Calculated properties

1. V_Ga near the Al2O3/In0.5Ga0.5As(001) interface with As termination, 8.3 Å into the In0.5Ga0.5As from interface 1, the upper As-terminated (001) face of In0.5Ga0.5As against Al2O3, site bonded to 4 As: hybrid DFT (HSE06) (remark: one site in one model; a metastable level; not converged with the cell's size; this method missed its lab check) vertical level above valence band of In0.5Ga0.5As (charge -2 to -3) 0.81 eV, relaxation energy after the vertical transition (charge -2 to -3) 0.29 eV, vertical level above valence band of In0.5Ga0.5As (charge -3 to -2) 0.37 eV, relaxation energy after the vertical transition (charge -3 to -2) 0.14 eV, mass-weighted displacement ΔQ between the charge states (-2/-3) 4.4 amu^½ Å